Calculated properties

2H-SiC (P63mc), -1% uniaxial strain along [0001] by GW (G0W0@PBE) -> computed band gap 3.19 eV; vs experiment: unstrained SiC (2H, P63mc): band gap = 3.3 eV (298 K, indirect, approximate)
rhombohedral MgHgS2 (R3m) by PBEsol (remark: doubtful) -> static dielectric constant 12.3